{"formula": "B6 In1 P7", "sg": "Imm2, #44", "xc": "GFN1-xTB (tight binding)", "atomic volume [Å³ per atom]": 13}